DFT results

formula, symmetry, theory, result
rock salt SnAs, Fm-3m, r2SCAN, G 43 GPa; E-modulus 108 GPa
Mg2In2Te5, C2, r2SCAN+rVV10, G 13 GPa; E-modulus 34 GPa
cubic Fe15Ir, Pm-3m, r2SCAN, G 62 GPa; E-modulus 168 GPa
pyrochlore Mn2In2O7, -, r2SCAN, G 109 GPa; E-modulus 281 GPa
tetragonal CsAgSn3, I4mm, r2SCAN+rVV10, G 18 GPa; E-modulus 47 GPa
orthorhombic ordered Cu3Sn0.5Ge0.5, Pmm2, r2SCAN, G 47 GPa; E-modulus 126 GPa
orthorhombic Y12Cu5Sb, Immm, r2SCAN, G 24 GPa; E-modulus 64 GPa
orthorhombic Fe3Rh3Ge2, Pmmm, r2SCAN, G 63 GPa; E-modulus 171 GPa
tetragonal TbTiSi, P4/nmm, r2SCAN, G 59 GPa; E-modulus 146 GPa
InNbO4, P2/c, r2SCAN+rVV10, G 69 GPa; E-modulus 184 GPa
Tl2Re3Se6, C2/c, r2SCAN+rVV10, G 21 GPa; E-modulus 54 GPa
triclinic ordered In0.25Ga1.75Si2O7, P1, r2SCAN, G 65 GPa; E-modulus 165 GPa
rhombohedral In3Te2Se2, R-3m, PBEsol, G 16 GPa; E-modulus 42 GPa
Rb2Zn3GeAs4, C222, r2SCAN, G 15 GPa; E-modulus 38 GPa
rhombohedral Bi2TeBr, R-3m, r2SCAN+rVV10, G 13 GPa; E-modulus 32 GPa
tetragonal Na2HgO2, I4/mmm, r2SCAN, G 25 GPa; E-modulus 64 GPa
cubic ordered Ga0.25Al0.75As, P-43m, r2SCAN, G 45 GPa; E-modulus 113 GPa
TiSCl, Pmmn, r2SCAN+rVV10, G 27 GPa; E-modulus 63 GPa
tetragonal CaZrBi, P4/nmm, r2SCAN+rVV10, G 36 GPa; E-modulus 89 GPa
tetragonal CoGa2, P4/mmm, r2SCAN, G 72 GPa
tetragonal PaFeSb2, P4/nmm, r2SCAN+rVV10, G 50 GPa; E-modulus 127 GPa
cubic RhH, Fm-3m, r2SCAN, G 90.6 GPa; E-modulus 242 GPa
rhombohedral Mg3V2O8, R-3m, r2SCAN, G 71 GPa; E-modulus 179 GPa
tetragonal Ag8Cu8Zn7ZrSn8Se32, I-4, r2SCAN+rVV10, G 17 GPa; E-modulus 48 GPa